Relaxed structures from a DFT study of Ru(CH2CHCHCH2)(CO)3 adsorbed on Ru(0001) precovered with 1.9 CH2CHCHCH2 per nm²

They can include metastable forms and reference structures, such as a clean host or a free molecule. Learned potentials proposed many of the starting structures, and made any amorphous part.

A slab (C19H24O3Ru101), relaxed in rev-vdW-DF2 with the first 50 atoms held:
147
Lattice="13.5531 0 0 -6.7765 11.7373 0 0 0 25" pbc="T T F"
Ru 0 1.565 6
Ru 2.711 1.565 6
Ru 5.421 1.565 6
Ru 8.132 1.565 6
Ru 10.842 1.565 6
Ru -1.355 3.912 6
Ru 1.355 3.912 6
Ru 4.066 3.912 6
Ru 6.777 3.912 6
Ru 9.487 3.912 6
Ru -2.711 6.26 6
Ru 0 6.26 6
Ru 2.711 6.26 6
Ru 5.421 6.26 6
Ru 8.132 6.26 6
Ru -4.066 8.607 6
Ru -1.355 8.607 6
Ru 1.355 8.607 6
Ru 4.066 8.607 6
Ru 6.776 8.607 6
Ru -5.421 10.955 6
Ru -2.711 10.955 6
Ru 0 10.955 6
Ru 2.711 10.955 6
Ru 5.421 10.955 6
Ru 1.355 0.782 8.138
Ru 4.066 0.782 8.138
Ru 6.777 0.782 8.138
Ru 9.487 0.782 8.138
Ru 12.198 0.782 8.138
Ru 0 3.13 8.138
Ru 2.711 3.13 8.138
Ru 5.421 3.13 8.138
Ru 8.132 3.13 8.138
Ru 10.843 3.13 8.138
Ru -1.355 5.477 8.138
Ru 1.355 5.477 8.138
Ru 4.066 5.477 8.138
Ru 6.777 5.477 8.138
Ru 9.487 5.477 8.138
Ru -2.711 7.825 8.138
Ru 0 7.825 8.138
Ru 2.711 7.825 8.138
Ru 5.421 7.825 8.138
Ru 8.132 7.825 8.138
Ru -4.066 10.172 8.138
Ru -1.355 10.172 8.138
Ru 1.355 10.172 8.138
Ru 4.066 10.172 8.138
Ru 6.777 10.172 8.138
Ru 10.832 1.568 10.245
Ru 6.777 3.901 10.245
Ru 4.071 8.603 10.248
Ru -5.432 10.956 10.221
Ru 2.698 10.959 10.248
Ru 2.702 1.55 10.299
Ru 0.009 1.557 10.292
Ru 5.415 1.563 10.268
Ru 8.128 1.57 10.273
Ru -1.365 3.921 10.283
Ru 1.347 3.904 10.272
Ru 4.074 3.911 10.284
Ru 9.491 3.929 10.275
Ru -2.709 6.271 10.254
Ru -0.008 6.258 10.283
Ru 2.718 6.273 10.279
Ru 5.411 6.261 10.264
Ru 8.13 6.253 10.275
Ru -4.053 8.612 10.283
Ru -1.361 8.602 10.284
Ru 1.362 8.604 10.268
Ru 6.766 8.593 10.282
Ru -2.723 10.955 10.267
Ru 0 10.954 10.282
Ru 5.416 10.959 10.259
Ru 9.502 0.74 12.339
Ru 4.08 0.765 12.341
Ru 0.011 3.135 12.321
Ru 2.704 3.13 12.32
Ru 10.825 3.108 12.312
Ru 8.137 3.152 12.312
Ru 1.357 5.453 12.321
Ru 6.772 5.458 12.303
Ru -2.681 7.812 12.328
Ru 0.019 7.856 12.312
Ru -1.33 10.153 12.342
Ru 1.383 10.159 12.312
Ru 4.045 10.187 12.291
Ru 6.761 10.215 12.34
Ru 6.793 0.762 12.388
Ru 12.186 0.796 12.436
Ru 5.436 3.144 12.381
Ru 4.03 5.49 12.415
Ru 5.417 7.847 12.413
Ru 8.138 7.799 12.362
Ru 2.716 7.877 12.439
Ru 1.386 0.807 12.467
Ru -1.32 5.486 12.479
Ru 9.427 5.504 12.461
Ru -4.035 10.144 12.488
C 6.793 8.601 13.71
C 10.892 1.489 14.103
C 5.52 0.049 14.198
C 2.777 5.019 14.206
H 10.693 2.582 14.297
H 1.707 5.379 14.314
C -3.85 9.886 14.386
H 4.548 0.541 14.456
C 6.72 0.799 14.524
H 10.008 0.895 14.456
C 1.761 0.977 14.492
C 6.73 2.233 14.491
C 5.562 3.072 14.54
C 3.776 6.011 14.533
C -3.52 6.288 14.499
C -2.054 6.274 14.509
C 12.196 1.098 14.626
C -1.25 5.096 14.63
C 9.198 5.131 14.604
C 3.473 7.437 14.557
C 2.162 8.004 14.568
H -1.271 10.742 14.569
Ru -5.726 10.892 14.552
H 7.702 2.705 14.713
H 2.863 4.025 14.671
H -3.973 7.245 14.773
H -1.593 7.229 14.789
H 1.304 7.376 14.83
H -0.713 1.936 14.923
H 5.764 4.077 14.922
H -1.736 4.166 14.935
H 9.637 4.19 14.945
H 4.302 8.075 14.883
O 6.988 8.836 14.932
H 2.072 9.031 14.935
H 7.573 0.279 14.966
H 4.652 2.628 14.96
H 8.184 5.301 14.982
H -0.257 5.217 15.07
H 4.661 5.705 15.096
H 5.034 10.747 15.102
O 2.189 1.789 15.269
C 5.706 11.592 15.303
O -3.336 9.538 15.405
C 6.675 11.482 16.314
H 0.336 0.646 16.751
H 6.687 10.582 16.936

A slab (C19H24O3Ru101), relaxed in rev-vdW-DF2 with the first 50 atoms held:
147
Lattice="13.5531 0 0 -6.7765 11.7373 0 0 0 25" pbc="T T F"
Ru 0 1.565 6
Ru 2.711 1.565 6
Ru 5.421 1.565 6
Ru 8.132 1.565 6
Ru 10.842 1.565 6
Ru -1.355 3.912 6
Ru 1.355 3.912 6
Ru 4.066 3.912 6
Ru 6.777 3.912 6
Ru 9.487 3.912 6
Ru -2.711 6.26 6
Ru 0 6.26 6
Ru 2.711 6.26 6
Ru 5.421 6.26 6
Ru 8.132 6.26 6
Ru -4.066 8.607 6
Ru -1.355 8.607 6
Ru 1.355 8.607 6
Ru 4.066 8.607 6
Ru 6.776 8.607 6
Ru -5.421 10.955 6
Ru -2.711 10.955 6
Ru 0 10.955 6
Ru 2.711 10.955 6
Ru 5.421 10.955 6
Ru 1.355 0.782 8.138
Ru 4.066 0.782 8.138
Ru 6.777 0.782 8.138
Ru 9.487 0.782 8.138
Ru 12.198 0.782 8.138
Ru 0 3.13 8.138
Ru 2.711 3.13 8.138
Ru 5.421 3.13 8.138
Ru 8.132 3.13 8.138
Ru 10.843 3.13 8.138
Ru -1.355 5.477 8.138
Ru 1.355 5.477 8.138
Ru 4.066 5.477 8.138
Ru 6.777 5.477 8.138
Ru 9.487 5.477 8.138
Ru -2.711 7.825 8.138
Ru 0 7.825 8.138
Ru 2.711 7.825 8.138
Ru 5.421 7.825 8.138
Ru 8.132 7.825 8.138
Ru -4.066 10.172 8.138
Ru -1.355 10.172 8.138
Ru 1.355 10.172 8.138
Ru 4.066 10.172 8.138
Ru 6.777 10.172 8.138
Ru -0.019 1.534 10.215
Ru -1.371 3.929 10.241
Ru 4.059 8.609 10.242
Ru 0.017 10.948 10.235
Ru 2.7 1.569 10.294
Ru 5.427 1.557 10.28
Ru 8.139 1.558 10.28
Ru 10.863 1.551 10.299
Ru 1.375 3.907 10.26
Ru 4.062 3.901 10.265
Ru 6.783 3.91 10.274
Ru 9.504 3.909 10.26
Ru 8.122 6.235 10.256
Ru -2.724 6.257 10.266
Ru 0.003 6.265 10.267
Ru 2.719 6.263 10.268
Ru 5.425 6.257 10.299
Ru -4.056 8.607 10.274
Ru -1.359 8.61 10.254
Ru 1.349 8.606 10.291
Ru 6.763 8.596 10.282
Ru -5.411 10.955 10.258
Ru -2.71 10.952 10.272
Ru 2.72 10.964 10.291
Ru 5.437 10.958 10.307
Ru 4.084 0.76 12.313
Ru 6.756 0.757 12.326
Ru 0.026 3.111 12.266
Ru 5.424 3.118 12.341
Ru 1.377 5.479 12.306
Ru 6.792 5.472 12.331
Ru -2.675 7.798 12.327
Ru 2.717 7.807 12.327
Ru 8.177 7.811 12.319
Ru -4.045 10.142 12.314
Ru 1.351 10.183 12.343
Ru 1.391 0.735 12.434
Ru 9.529 0.789 12.355
Ru 12.26 0.77 12.407
Ru 8.133 3.1 12.37
Ru 10.882 3.089 12.414
Ru -1.339 5.454 12.352
Ru 4.049 5.465 12.36
Ru 9.486 5.492 12.399
Ru 0.013 7.755 12.436
Ru 5.38 7.807 12.415
Ru 6.806 10.105 12.444
Ru -1.359 10.181 12.403
Ru 4.055 10.199 12.352
Ru 2.724 3.118 12.515
C -1.172 3.992 13.707
C 4.098 3.919 14.107
C 4.22 8.691 14.145
H 8.133 7.979 14.247
C 7.939 9.11 14.168
C -0.082 10.638 14.189
C 9.361 2.393 14.266
H 5.153 3.514 14.282
H 4.001 9.808 14.292
H 0.958 10.205 14.344
C 1.705 0.55 14.447
H 4.081 5.011 14.411
C -1.034 8.295 14.437
C 8.179 3.213 14.496
C 8.244 4.656 14.46
C 5.585 8.34 14.482
C 6.574 9.441 14.5
C -1.192 9.749 14.489
H 9.3 1.351 14.638
Ru 0.386 2.017 14.566
H 10.324 2.832 14.586
H 7.281 5.174 14.646
C 9.44 5.444 14.578
C 0.204 7.59 14.602
H -1.959 7.725 14.646
H 3.405 8.101 14.605
H -0.128 11.644 14.644
H -4.805 9.66 14.668
C 3.148 3.059 14.79
H 7.288 2.755 14.934
O -1.01 3.818 14.937
H 10.33 4.95 14.974
H 9.299 6.449 14.987
H 0.139 6.557 14.954
H 1.058 8.146 14.999
H -2.05 10.147 15.041
H 3.553 2.083 15.077
H 5.768 7.461 15.116
H 6.386 10.295 15.157
O -4.37 11.666 15.203
H 1.588 4.475 15.307
C 12.597 1.002 15.391
C 1.957 3.456 15.48
O 11.758 0.45 15.985
C 1.312 2.64 16.451
H 1.854 1.797 16.884
H 0.572 3.113 17.099

A slab (C19H24O3Ru101), relaxed in rev-vdW-DF2 with the first 50 atoms held:
147
Lattice="13.5531 0 0 -6.7765 11.7373 0 0 0 25" pbc="T T F"
Ru 0 1.565 6
Ru 2.711 1.565 6
Ru 5.421 1.565 6
Ru 8.132 1.565 6
Ru 10.842 1.565 6
Ru -1.355 3.912 6
Ru 1.355 3.912 6
Ru 4.066 3.912 6
Ru 6.777 3.912 6
Ru 9.487 3.912 6
Ru -2.711 6.26 6
Ru 0 6.26 6
Ru 2.711 6.26 6
Ru 5.421 6.26 6
Ru 8.132 6.26 6
Ru -4.066 8.607 6
Ru -1.355 8.607 6
Ru 1.355 8.607 6
Ru 4.066 8.607 6
Ru 6.776 8.607 6
Ru -5.421 10.955 6
Ru -2.711 10.955 6
Ru 0 10.955 6
Ru 2.711 10.955 6
Ru 5.421 10.955 6
Ru 1.355 0.782 8.138
Ru 4.066 0.782 8.138
Ru 6.777 0.782 8.138
Ru 9.487 0.782 8.138
Ru 12.198 0.782 8.138
Ru 0 3.13 8.138
Ru 2.711 3.13 8.138
Ru 5.421 3.13 8.138
Ru 8.132 3.13 8.138
Ru 10.843 3.13 8.138
Ru -1.355 5.477 8.138
Ru 1.355 5.477 8.138
Ru 4.066 5.477 8.138
Ru 6.777 5.477 8.138
Ru 9.487 5.477 8.138
Ru -2.711 7.825 8.138
Ru 0 7.825 8.138
Ru 2.711 7.825 8.138
Ru 5.421 7.825 8.138
Ru 8.132 7.825 8.138
Ru -4.066 10.172 8.138
Ru -1.355 10.172 8.138
Ru 1.355 10.172 8.138
Ru 4.066 10.172 8.138
Ru 6.777 10.172 8.138
Ru 10.837 1.577 10.243
Ru 6.764 3.919 10.244
Ru -5.432 10.953 10.223
Ru 2.702 1.546 10.284
Ru 0.005 1.556 10.283
Ru 5.422 1.564 10.283
Ru 8.131 1.56 10.267
Ru -1.359 3.917 10.291
Ru 1.359 3.91 10.266
Ru 4.06 3.906 10.27
Ru 9.487 3.915 10.273
Ru -2.718 6.254 10.28
Ru 0.005 6.257 10.279
Ru 2.704 6.263 10.26
Ru 5.421 6.27 10.284
Ru 8.123 6.263 10.269
Ru -4.073 8.611 10.279
Ru -1.363 8.618 10.259
Ru 1.349 8.603 10.277
Ru 4.077 8.606 10.279
Ru 6.783 8.596 10.252
Ru -0.002 10.948 10.283
Ru -2.73 10.959 10.271
Ru 2.699 10.951 10.277
Ru 5.412 10.951 10.262
Ru 4.08 0.78 12.322
Ru 6.754 0.799 12.327
Ru 9.51 0.758 12.333
Ru 0.029 3.142 12.316
Ru 2.738 3.103 12.312
Ru 5.412 3.085 12.343
Ru 10.865 3.14 12.345
Ru -1.358 5.46 12.34
Ru 6.786 5.483 12.315
Ru -2.726 7.794 12.332
Ru 2.757 7.85 12.334
Ru -1.352 10.23 12.335
Ru 4.053 10.194 12.313
Ru 6.758 10.206 12.335
Ru 1.371 0.794 12.444
Ru 12.191 0.799 12.431
Ru 8.125 3.116 12.376
Ru 1.377 5.44 12.37
Ru 4.07 5.442 12.372
Ru 9.486 5.493 12.408
Ru -0.012 7.803 12.393
Ru 8.157 7.806 12.377
Ru 1.366 10.198 12.399
Ru 5.349 7.821 12.521
Ru -4.022 10.165 12.498
C 6.794 8.612 13.72
C 10.927 1.566 14.072
C 6.763 2.575 14.19
C -1.293 7.302 14.187
H 10.782 2.682 14.277
C 8.089 4.733 14.309
H 7.119 5.306 14.344
C 4.038 7.428 14.31
H 2.937 7.728 14.329
C -0.061 9.528 14.278
H -1.041 10.09 14.344
H 10.014 1.009 14.424
H 5.803 3.14 14.386
H -2.284 7.801 14.382
C -3.828 9.989 14.412
C 1.755 0.99 14.482
C 7.988 3.307 14.493
C 3.192 4.995 14.523
C 1.751 5.228 14.49
C 4.213 5.984 14.536
C -0.121 8.104 14.497
Ru -5.734 10.908 14.547
C 12.209 1.138 14.621
C 9.268 5.512 14.581
H -1.293 6.292 14.637
C 1.124 10.301 14.564
H 6.683 1.585 14.672
H 3.51 3.987 14.82
H -0.683 1.962 14.916
H 1.184 4.382 14.9
H 9.105 6.532 14.946
O 7.021 8.866 14.936
H 0.968 11.325 14.917
H 5.169 5.689 14.978
H 1.445 6.167 14.958
H 4.524 8.094 15.037
H 8.758 2.811 15.091
H 10.099 4.991 15.07
H 0.671 7.676 15.115
H 1.938 9.785 15.086
H 5.004 10.795 15.098
O 2.176 1.829 15.227
C 5.685 11.63 15.304
O -3.305 9.698 15.444
C 6.657 11.5 16.31
H 0.334 0.655 16.749
H 6.656 10.598 16.927
